{"compound": "Hf9Os4B", "space_group": "P6_3/mmc", "system": "O at an interstitial site", "method": "DFT (r2SCAN)", "E_bind (single O interstitial) [eV]": 5.99, "relaxation volume Ω_rel of an interstitial oxygen atom [Å³]": -0.3, "change in the cell's net magnetic moment due to a single oxygen interstitial [Bohr magnetons]": 0.00}
{"compound": "CrB-type NbB", "system": "O at an interstitial site", "method": "DFT (r2SCAN)", "E_bind (single O interstitial) [eV]": 0.44, "relaxation volume Ω_rel of an interstitial oxygen atom [Å³]": 10.5, "change in the cell's net magnetic moment due to a single oxygen interstitial [Bohr magnetons]": 0.00}
{"compound": "Nb2WB2", "space_group": "P4/mbm", "system": "O at an interstitial site", "method": "DFT-PBEsol", "E_bind (single O interstitial) [eV]": 0.54, "relaxation volume Ω_rel of an interstitial oxygen atom [Å³]": 6.9, "change in the cell's net magnetic moment due to a single oxygen interstitial [Bohr magnetons]": 0.00}
{"compound": "C54 NbSi2", "system": "O at an interstitial site", "method": "DFT (r2SCAN)", "E_bind (single O interstitial) [eV]": 0.39, "relaxation volume Ω_rel of an interstitial oxygen atom [Å³]": 7.1, "change in the cell's net magnetic moment due to a single oxygen interstitial [Bohr magnetons]": 0.00}